DFT results

Calculations on the point defect Hᵢ in rock-salt magnesia (charge 0, spin 1/2, about Td symmetry, nucleus: Mg with 1 H at 1.87 Å and 6 O at 2.08 to 2.19 Å, 1.87 Å from the atom with the most spin, mean of 4 alike) with PBEsol on HSE06 geometries (remark: this charge is never the stable one; the isotropic part lacks core polarization) yield a ²⁵Mg isotropic hyperfine coupling constant of 0.12 MHz and a magnesium-25 anisotropic HFCC b defined by A∥ = a_iso + 2b of -0.67 MHz.